Computed values

Pb3MgSnTe5 (space group R3m); rev-vdW-DF2; formation energy -0.50 eV/atom
Mg3Zn4S5Se2 (space group R3m); SevenNet-0+D3(BJ) (machine-learned potential); Voigt–Reuss–Hill shear modulus 22.29 GPa; VRH Young's modulus 59.93 GPa; C11 95.97 GPa; C12 52.07 GPa; C13 42.31 GPa; C33 111.6 GPa
Cu2SnSTeSe (space group P21); r2SCAN+SOC (remark: doubtful: it includes the strain energy of another functional's geometry); formation energy -0.28 eV/atom
PtIrAl2 (space group I-4m2); r2SCAN; ab-plane ρ × λ 10.82 10⁻¹⁶ Ω m²; (ρλ)_c 12.16 10⁻¹⁶ Ω m²
TaRu2Ag (space group I-4m2); LDA; DOS within ~0.2 eV of E_F 1.218 states/eV per atom; mean Fermi speed 2.296 10⁵ m/s
Cs2CaH2F2 (space group I4/mmm); r2SCAN; ε(0) 7.4
CaSc2Se4 (space group I422); PBEsol (remark: doubtful: the cell is unstable against strain in DFT); C11 42.90 GPa; C12 21.43 GPa; C13 12.98 GPa; C33 117.4 GPa; C44 -17.75 GPa
N3Cl (space group Cmc21); HSE06+D3; lowest ω_opt(Γ) (< 0 if imaginary) 58.74 cm⁻¹
rock-salt GaN (space group Fm-3m), -1% uniaxial strain along [001]; BEEF-vdW; strain energy 0.670 meV atom⁻¹; uniaxial normal stress (compression negative) -2.164 GPa
Rb2PdF2I2 (space group Pmm2); HSE06; computed electronic band gap 1.72 eV
TaW2Ti (space group Pm); PET-OMAD-S (machine-learned potential); bulk modulus B_0 205 GPa
CaScZn4 (space group Pmmm); SOGGA11; cell volume per atom 20.9 Å^3/atom